First-principles data

We ran DD-RSH-CAM on Se on Sb's site in half-Heusler ScPtSb (F-43m) (remark: further charges may be stable) and found that its (0/+1) charge transition level above the VBM is 0.71 eV and its (0/+1) charge transition level below the CBM is 0.04 eV.
When the random-alloy phase of Sc0.75Hf0.25B2 (P6/mmm) is calculated with r²SCAN, the formation energy from the elements is -0.95 eV per atom.
We ran r²SCAN with HSE06 band edges on the point defect Vac_Se in BaCuSeF (P4/nmm) (in the growth limit that most favours this defect) and found that its ΔH_f (E_F = E_VBM + E_g/2) is 2.38 eV.
When the (010) Ga8Ge surface (Fmmm) (outermost layer 3 Ga, subsurface Ga2Ge) is calculated with r²SCAN, the vacuum work function is 4.04 eV.
When Cu in dilute solid solution in Ti4ON3 (Pm-3m) is calculated with r²SCAN (remark: it replaces Ti; with a chemical potential of -1.0 eV for the replaced atom), the heat of solution with respect to the pure elemental solute is 2.65 eV.
We ran r²SCAN with HSE06 band edges on Pm on Li's site in beta-Li3PO4 (Pmn21) (site 2a at 0 0.16 0, in the growth that favours it most) (remark: further charges may be stable) and found that its defect formation energy of the +2 charge state for E_F at the valence band edge is -5.39 eV, its defect formation energy of the +1 charge state for E_F at the valence band edge is 0.07 eV, its defect formation energy of the 0 charge state for E_F at the valence band edge is 5.00 eV, its defect formation energy of the -1 charge state for E_F at the valence band edge is 12.32 eV, its defect formation energy of the -2 charge state for E_F at the valence band edge is 19.53 eV and its defect formation energy of the -3 charge state for E_F at the valence band edge is 27.82 eV.
We ran r²SCAN on the (110) Sr6In2N surface (Fm-3m) (outermost layer 2 Sr, subsurface Sr2In2N) and found that its directionally averaged tensile surface stress is 0.1 N/m.
We ran r²SCAN with HSE06 band edges on the point defect N_O in indium orthoniobate (C2/m) (4i site at (0.25, 0, 0.65)) and found that its zero-phonon line energy E_ZPL for capture of an electron by the defect with charge 0 is 3.40 eV, its relaxation energy E_rel (electron capture, initial charge 0) is 1.10 eV, its average phonon energy for electron capture in charge state 0 is 55 meV, its lower limit on the Huang–Rhys factor for electron capture by a center of charge 0 is 19.9, its classical electron capture barrier for charge state 0 is 1.21 eV and its PL peak position for radiative electron capture by the 0 charge state is 2.30 eV.